Computed values

Q: What does r2SCAN give for the point defect Pd_i in HfZrO4 (space group #2) (alloy with ordered site occupancies) (remark: the spin is unsure; a lower state may be missing)?
A: The m_loc(Pd), q = +3, PAW-sphere projection is 0.53 Bohr magnetons, the m_loc(Pd), q = +1, PAW-sphere projection is 0.65 Bohr magnetons and the m_loc(Pd), q = -3, PAW-sphere projection is 0.05 Bohr magnetons.